Formula; Symmetry; Functional; Result
YIr2Zn3; P6/mmm; r2SCAN; heat of formation -0.57 eV/atom
potassium scandium fluoride (K3ScF6); P21/c; r2SCAN + spin-orbit coupling; r²SCAN bandgap including SOC 7.67 eV
cerium chromium nitride (Ce3CrN6); Cmc21; r2SCAN; electron effective mass me* along the c direction 47 m₀
thallium manganese chromium sulfide (Tl2MnCrS4); Fddd; HSE06; calculated band gap 1.42 eV
Ca-Au-In-Al compound Ca2Au4InAl3; P-4m2; r2SCAN; N(EF) including spin-orbit coupling 0.38 per eV per atom
calcium gallium germanide (Ca4Ga3Ge); Pmm2; r2SCAN; (ρλ)_max (worst transport axis) 49.6 ×10⁻¹⁶ Ω m²
LaHP2O7·3H2O; Aea2; r2SCAN + spin-orbit coupling; "spin splitting of the valence band 0.00 meV; spin-splitting energy ΔE (CB) 1 meV"
KNb2PS10; Pca21; r2SCAN+rVV10 shifted to the HSE06 gap; "index of refraction along a at a wavelength of 589 nm 2.83; refractive index n along [010] at λ = 589 nm 2.57; refractive index n in the crystallographic c direction at λ = 589 nm 2.46"
rubidium tantalum hydride (Rb3TaH8); C2/c; r2SCAN + spin-orbit coupling; "spin splitting of the valence band 0.00 meV; coefficient α of the SOC-induced valence-band spin splitting 0.00 eV Å; spin-splitting energy ΔE (CB) 0.00 meV; conduction-band spin-splitting coefficient α 0.00 eV Å"
silver fluorosulfate (AgSO3F); P21; HSE06; "calculated minimum direct energy gap 4.56 eV; calculated band gap with SOC 4.35 eV"
Sc-Cu-Ga compound Sc4Cu3Ga; R-3m; r2SCAN; "ε1 at 633 nm 0.66; imaginary part of the dielectric function at 633 nm 11"
potassium cadmium rhodium fluoride (KCdRhF6); Imma; r2SCAN shifted to the HSE06 gap; "index of refraction along a at a wavelength of 589 nm 1.55; refractive index n along [010] at λ = 589 nm 1.64; refractive index n in the crystallographic c direction at λ = 589 nm 1.55"
Dy(IO3)3; P21/c; r2SCAN shifted to the HSE06 gap; "static index of refraction (electronic only) 2.00; optical dielectric constant 4.01; RI at 589 nm 2.05; birefringence in the long-wavelength limit 0.100; refractive-index anisotropy at 589 nm 0.111; V-number 28"
potassium uranium selenide (KU2Se6); Immm; r2SCAN+rVV10; ⟨ε2^inter⟩ (800–2500 nm) 6.7
F-samarium disilicate; -; r2SCAN; "mean net atomic charge of Sm from Bader analysis 2.29 e; mean net atomic charge of Si from Bader analysis 3.32 e; mean net atomic charge of O from Bader analysis -1.60 e"
La-Y-Cu compound LaY2Cu6; P6/mmm; r2SCAN; bulk modulus 80 GPa